HSE gives Nd4PoTe5 (Pmc21) (remark: 4f levels left out) a theoretical smallest direct band-gap energy Eg,dir of 0.36 eV.
HSE gives Cd3TeSeS (P63mc) a theoretical smallest direct band-gap energy Eg,dir of 0.92 eV and a theoretical SOC-corrected band gap of 0.62 eV.
HSE gives BaCa4Te5 (C2/m) a theoretical smallest direct band-gap energy Eg,dir of 2.78 eV and a theoretical SOC-corrected band gap of 1.92 eV.
HSE predicts that B4As3P (P-43m) has a theoretical smallest direct band-gap energy Eg,dir of 1.96 eV, a theoretical SOC-corrected band gap of 1.76 eV, a D_calc of 4.75 g cm⁻³ and a ΔE vs. competing phases of 28 meV/atom.
HSE predicts that Dy3GaO6 (Cmc21) (remark: 4f levels left out) has a theoretical smallest direct band-gap energy Eg,dir of 5.47 eV.
HSE predicts that Cs2InRhTe2Se2 (P-3m1) has a theoretical smallest direct band-gap energy Eg,dir of 1.08 eV and a theoretical SOC-corrected band gap of 0.73 eV.
HSE gives Li4Ba3Si2N6 (C2/m) a theoretical smallest direct band-gap energy Eg,dir of 2.70 eV.
HSE gives SnF3 (R-3) a theoretical smallest direct band-gap energy Eg,dir of 4.74 eV.
HSE gives NaBaSr2CuSc2O5Te2 (Cmme) a theoretical smallest direct band-gap energy Eg,dir of 2.92 eV and a theoretical SOC-corrected band gap of 2.68 eV.
HSE gives Cs3TiS3 (Cmce) a theoretical smallest direct band-gap energy Eg,dir of 1.70 eV and a theoretical SOC-corrected band gap of 1.70 eV.
HSE gives Th(CN2)2 (R-3) a theoretical smallest direct band-gap energy Eg,dir of 4.59 eV.
HSE predicts that Rb2KZr2I7 (C2/c) has a theoretical smallest direct band-gap energy Eg,dir of 1.03 eV.